crystal	functional	remark	result
P6₄22 TaSi₂(0001) on Fm-3m GeTe(111)	r2SCAN+rVV10	this method failed a lab check: work of separation	work of interfacial separation 1.55 J m⁻²
Fm-3m LiCl(100) on I-42m Zr3GeO8(001)	r2SCAN+rVV10	-	work of interfacial separation 1.04 J m⁻²; shortest film–substrate distance 1.92 angstrom; interface dipole -0.66 eV
R-3m PdCoO₂(0001) on Pca2₁ ZrO₂(210)	r2SCAN+rVV10	this method failed a lab check: work of separation	work of interfacial separation 2.25 J m⁻²
I4₁md TaP(103) on C2/m Al₂O₃(100)	r2SCAN+rVV10	this method failed a lab check: work of separation	work of interfacial separation 0.38 J m⁻²
R-3m Bi(0001) on P6₃/mmc GaS(0001)	r2SCAN+rVV10	this method failed a lab check: work of separation	work of interfacial separation 0.23 J m⁻²
Fm-3m Mg₂Ge(110) on Ia-3 La₂O₃(110)	r2SCAN+rVV10	-	work of interfacial separation 1.28 J m⁻²; shortest film–substrate distance 1.89 angstrom; interface dipole 2.53 eV
P-62m Yb₃Si₅(10-10) on P4₁2₁2 Ti₅Si₄(100)	r2SCAN+rVV10	-	work of interfacial separation 2.78 J m⁻²; shortest film–substrate distance 2.31 angstrom; contact potential difference 0.32 eV
P6₃/mmc InSe(0001) on R3m Sb₂TeSe₂(0001)	r2SCAN+rVV10	-	work of interfacial separation 0.28 J m⁻²; shortest film–substrate distance 3.89 angstrom
Fm-3m ThSe(100) on P4/mmm TaRu(101)	r2SCAN+rVV10	-	work of interfacial separation 2.31 J m⁻²; shortest film–substrate distance 2.67 angstrom; contact potential difference -2.05 eV
Cmc21 K2Se3(110) on R-3m RbDyS2(10-14)	r2SCAN+rVV10	-	work of interfacial separation 0.29 J m⁻²; shortest film–substrate distance 2.97 angstrom; interface dipole -0.09 eV
Fm-3m TiC(100) on P-3m1 Ta₂C(0001)	r2SCAN+rVV10	-	work of interfacial separation 4.47 J m⁻²; shortest film–substrate distance 2.21 angstrom; contact potential difference -0.42 eV
Fm-3m BaS(100) on Cc Ga₂Se₃(010)	r2SCAN+rVV10	-	work of interfacial separation 0.55 J m⁻²; shortest film–substrate distance 2.24 angstrom; interface dipole -1.71 eV
Im-3m Na(110) on P-6m2 WN(10-10)	r2SCAN+rVV10	-	work of interfacial separation 1.32 J m⁻²; shortest film–substrate distance 2.30 angstrom; contact potential difference -2.12 eV
Fm-3m Pb(100) on P3₁21 GeO₂(10-11)	r2SCAN+rVV10	this method failed a lab check: work of separation	work of interfacial separation 0.90 J m⁻²
P63/mmc Ru(0001) on P63/mmc RhTe(10-10)	r2SCAN+rVV10	-	work of interfacial separation 2.40 J m⁻²; shortest film–substrate distance 2.52 angstrom; contact potential difference 0.34 eV
P4/nmm ZrS(001) on R-3m BaTiF₆(10-10)	r2SCAN+rVV10	this method failed a lab check: work of separation	work of interfacial separation 0.51 J m⁻²